Simulation summary

amorphous InGaZnO4 of low density (5.24 g/cm³), O atom (bonded to 3 In; 3.16 Å from the defect) at interstitial H (charge -1; as H on metal; nearest metals Zn at 1.6 Å, Zn at 2.6 Å, Ga at 2.7 Å, Zn at 3.1 Å and In at 3.1 Å) | HSE06 on r²SCAN geometries (remark: such values missed their lab check; a learned potential made the glass; usually not the lowest form at this charge) | ¹⁷O C_Q: 5.14 MHz